cubic perovskite CsGeI3 / AFQMC on the volume (against r2SCAN) / AFQMC volume correction -2.3 %
In4As2S3 in No. 194 / r2SCAN+rVV10 / V/N 26 Å³/atom
Sr2CoSe4 in No. 7 / r2SCAN / maximum local moment m_max 2.24 μB / μ_0M_s 0.05 T / modulus of the electron spin polarization P(E_F) 100 % / magnetic energy difference ΔE = E_other − E_FM (lowest-energy other order) -16 meV per magnetic atom
Hf3BC2 in No. 166 / r2SCAN / V/N 13 Å³/atom
CdIn2GeAs4 in P-42m / r2SCAN+rVV10 / V/N 27 Å³/atom
W6Co5Al2 in C2/m / r2SCAN (remark: the magnetic order is undecided) / maximum local moment m_max 1.34 μB / μ_0M_s 0.10 T / modulus of the electron spin polarization P(E_F) 6 % / magnetic energy difference ΔE = E_other − E_FM (lowest-energy other order) -9.1 meV per magnetic atom
TaVGe2 in P21, no spin / r2SCAN / formation energy from the elements -0.3 eV/atom
ZnPtO2 in No. 57 / r2SCAN / net magnetization 0.0 μ_B/atom